Zr3AuGa (P42nm) by r2SCAN meta-GGA → formation energy -0.52 eV per atom
Al11V4O24 (R3) by HSE06 hybrid DFT (remark: the magnetic order is undecided) → maximum local moment m_max 1.52 μB, magnetic polarization J 0.17 T, energy change from FM to the most stable non-FM ordering -1 meV per magnetic atom
Mg4HfTi3N8 (C2/m) by an optimally tuned hybrid (PBE-based) → optimally tuned short-range exact-exchange fraction 16.2 %, Wannier function spread (tuning orbital) 1.76 Å²
SrAgCuSiTe4 (I-4) by HSE06+D3 → formation energy -0.55 eV per atom